Computed values

derived from diffusion Monte Carlo on cohesion (with LDA's fixed nodes) and from the RPA on formation and cohesion (on r2SCAN's orbitals) run on monoclinic C5H10N2F2 (C2/c, monoclinic) finished: shortfall of the RPA's cohesive energy = 0.25 eV per atom
derived from diffusion Monte Carlo on cohesion (with LDA's fixed nodes) and from the RPA on formation and cohesion (on r2SCAN's orbitals) run on triclinic Mg2B2O5 finished: shortfall of the RPA's cohesive energy = 0.33 eV per atom
derived from diffusion Monte Carlo on cohesion (with LDA's fixed nodes) and from the RPA on formation and cohesion (on r2SCAN's orbitals) run on orthorhombic Be2PN3 (Cmc21, orthorhombic) finished: shortfall of the RPA's cohesive energy = 0.20 eV per atom
derived from diffusion Monte Carlo on cohesion (with LDA's fixed nodes) and from the RPA on formation and cohesion (on r2SCAN's orbitals) run on monoclinic MgBe2Se3 (Cc, monoclinic) finished: shortfall of the RPA's cohesive energy = 0.21 eV per atom
derived from diffusion Monte Carlo on cohesion (with LDA's fixed nodes) and from the RPA on formation and cohesion (on r2SCAN's orbitals) run on rhombohedral MgAl10O16 (R3m, rhombohedral) finished: shortfall of the RPA's cohesive energy = 0.28 eV per atom
derived from diffusion Monte Carlo on cohesion (with LDA's fixed nodes) and from the RPA on formation and cohesion (on r2SCAN's orbitals) run on trigonal BaMg2Sb2 (P-3m1, trigonal) finished: shortfall of the RPA's cohesive energy = -0.01 eV per atom
derived from diffusion Monte Carlo on cohesion (with LDA's fixed nodes) and from the RPA on formation and cohesion (on r2SCAN's orbitals) run on orthorhombic Li2CaI4 (Cmmm, orthorhombic) finished: shortfall of the RPA's cohesive energy = 0.20 eV per atom
derived from diffusion Monte Carlo on cohesion (with LDA's fixed nodes) and from the RPA on formation and cohesion (on r2SCAN's orbitals) run on rhombohedral Al3Si2P3 (R3m, rhombohedral) finished: shortfall of the RPA's cohesive energy = 0.12 eV per atom
derived from diffusion Monte Carlo on cohesion (with LDA's fixed nodes) and from the RPA on formation and cohesion (on r2SCAN's orbitals) run on orthorhombic BaSCl (Immm, orthorhombic) finished: shortfall of the RPA's cohesive energy = 0.19 eV per atom
derived from diffusion Monte Carlo on cohesion (with LDA's fixed nodes) and from the RPA on formation and cohesion (on r2SCAN's orbitals) run on Ba2(BO3)Br (P-3m1) finished: shortfall of the RPA's cohesive energy = 0.28 eV per atom
derived from diffusion Monte Carlo on cohesion (with LDA's fixed nodes) and from the RPA on formation and cohesion (on r2SCAN's orbitals) run on tetragonal NaBeAsO4 (I-4, tetragonal) finished: shortfall of the RPA's cohesive energy = 0.20 eV per atom
derived from diffusion Monte Carlo on cohesion (with LDA's fixed nodes) and from the RPA on formation and cohesion (on r2SCAN's orbitals) run on monoclinic Na2Mg(SO4)2·4H2O (P21/c, monoclinic) finished: shortfall of the RPA's cohesive energy = 0.18 eV per atom